Calculated properties

K2NiF4-type Ca2SiO4 [I4/mmm], +2% biaxial strain in the (110) plane, other dimensions held
functional: PBEsol
avg. NN distance rNN: 1.971 Å
shortest Ca nearest-neighbour distance: 2.367 Å
longest Ca bond length in the first coordination shell: 2.576 Å